Formula & Space group & Case & Method & Electronic density of states near the Fermi level (within about 0.2 eV) [states/eV per atom] \\
\hline
MgAgBi & F-43m & (110) surface, 11.7 Å film & HSEsol & 0.102 \\